- HfTaCSb [P63mc]: r2SCAN+rVV10 ΔE$_{f}$ -0.7 eV/atom
- monoclinic ordered AcAl$_{0.5}$In$_{0.5}$Te$_{2}$ [Pm]: LDA ΔE$_{f}$ -1.1 eV/atom
- rhombohedral ordered Mg$_{0.2}$Cd$_{0.2}$Hg$_{0.6}$Se [R3m]: r2SCAN ΔE$_{f}$ -0.6 eV/atom
- Au2Ni4MnMgN2 [I4/mmm, tetragonal]: optPBE-vdW (remark: not the ground state) ΔE$_{f}$ -0.3 eV/atom
- rhombohedral SrPdH$_{6}$ [R$\bar{3}$m]: PBEsol ΔE$_{f}$ -0.3 eV/atom
- trigonal In$_{7}$SnPb [P312]: LDA ΔE$_{f}$ 0.0 eV/atom
- trigonal ordered AgGa$_{0.5}$Al$_{0.5}$O$_{2}$ [P$\bar{3}$m1]: PBEsol ΔE$_{f}$ -1.7 eV/atom
- hexagonal TaTi$_{2}$AlB$_{8}$ [P6/mmm]: PET-OMAD-S (machine-learned potential) ΔE$_{f}$ -0.8 eV/atom